First-principles data

Within DFT-r2SCAN, the orthorhombic ordered Mg0.75Zn0.25O (100) surface (Imm2, orthorhombic) (7.0-Å-thick slab) is found to have a surface energy σ of 1.31 J m-2.

Within rMS-RPBEl, the hexagonal AgAuSr (11-20) surface (P-6m2, hexagonal) (9.4-Å-thick slab) (remark: doubtful: it includes the strain energy of another functional's geometry) is found to have a surface energy σ of 0.69 J m-2.

Within DFT-HSE06, the (100) surface of CaMnNiP2 (I-4m2) (5.7 Å film) (remark: doubtful: it includes the strain energy of another functional's geometry) is found to have a surface energy σ of 0.70 J m-2.

Within DFT-r2SCAN, the hexagonal ScPo (11-20) surface (P63/mmc, hexagonal) (4.0-Å-thick slab) is found to have a surface energy σ of 0.42 J m-2.

the monoclinic Zn2Au5 (001) surface (C2/c, monoclinic) (7.3-Å-thick slab) was studied in DFT-HSE06 (remark: doubtful: it includes the strain energy of another functional's geometry), where its surface energy σ equals 0.89 J m-2.

The (110) surface of Ca5RhPd4 (P4/mmm) (7.4 Å film) was studied in DFT-HSE06 (remark: doubtful: it includes the strain energy of another functional's geometry), where its surface energy σ equals 0.83 J m-2.

The (110) surface of Ag3Cu2 (P4mm) (4.0 Å film) was studied in DFT-HSE06 (remark: doubtful: it includes the strain energy of another functional's geometry), where its surface energy σ equals 0.98 J m-2.

Within MACE-MPA-0 (machine-learned potential), the (110) surface of LaAgInGa (F-43m) (10.0 Å film) is found to have a surface energy σ of 0.64 J m-2.

The (0001) surface of 9R Li (R-3m) (14.9 Å film) was studied in DFT-r2SCAN, where its surface energy σ equals 0.55 J m-2.

Within DFT-HSE06, the (110) surface of SrCaSi (F-43m) (12.9 Å film) is found to have a surface energy σ of 0.66 J m-2.

the tetragonal Zr3Te (110) surface (P4/mmm, tetragonal) (5.2-Å-thick slab) was studied in SevenNet-0 (machine-learned potential), where its surface energy σ equals 0.90 J m-2.

Within DFT-r2SCAN, the tetragonal SnRu2Mg2 (100) surface (P4/mbm, tetragonal) (6.6-Å-thick slab) is found to have a surface energy σ of 1.55 J m-2.

the rhombohedral Co8V5 (10-11) surface (R-3m, rhombohedral) (7.8-Å-thick slab) was studied in DFT-r2SCAN (remark: doubtful), where its surface energy σ equals 2.67 J m-2.

Within DFT-PBEsol, the orthorhombic AuTa5 (100) surface (Cmmm, orthorhombic) (5.1-Å-thick slab) is found to have a surface energy σ of 2.84 J m-2.

the tetragonal RbIF (001) surface (I4/mmm, tetragonal) (10.3-Å-thick slab) was studied in PET-MAD-S 1.6 (machine-learned potential), where its surface energy σ equals 1.03 J m-2.

the tetragonal Pt4Rh4Ru (100) surface (I4/mmm, tetragonal) (4.1-Å-thick slab) was studied in DFT-r2SCAN, where its surface energy σ equals 2.43 J m-2.

Within DFT-PBEsol, the orthorhombic Pt3NbTi2 (001) surface (Imma, orthorhombic) (17.7-Å-thick slab) is found to have a surface energy σ of 2.60 J m-2.

Within DFT-PBEsol, the monoclinic Ag2RhF8 (100) surface (C2/m, monoclinic) (4.8-Å-thick slab) is found to have a surface energy σ of 0.21 J m-2.

the rhombohedral GaAg2Ca4 (10-11) surface (R-3m, rhombohedral) (8.8-Å-thick slab) was studied in optPBE-vdW (remark: doubtful: it includes the strain energy of another functional's geometry), where its surface energy σ equals 0.69 J m-2.

the tetragonal Y2CaAs2 (100) surface (P4/mbm, tetragonal) (11.6-Å-thick slab) was studied in HISS (remark: doubtful: it includes the strain energy of another functional's geometry), where its surface energy σ equals 1.39 J m-2.

Within DFT-r2SCAN, the orthorhombic Ru6TaTi5 (001) surface (Immm, orthorhombic) (13.0-Å-thick slab) is found to have a surface energy σ of 2.68 J m-2.

Within DFT-r2SCAN, the tetragonal SnLa5Te4 (100) surface (I4/m, tetragonal) (10.2-Å-thick slab) is found to have a surface energy σ of 0.73 J m-2.

Within DFT-r2SCAN, the trigonal PbCa2Br6 (10-10) surface (P-31m, trigonal) (12.6-Å-thick slab) is found to have a surface energy σ of 0.35 J m-2.

Within MACE-MPA-0 (machine-learned potential), the tetragonal ZnPt7Si2 (100) surface (I4/mmm, tetragonal) (5.9-Å-thick slab) is found to have a surface energy σ of 1.66 J m-2.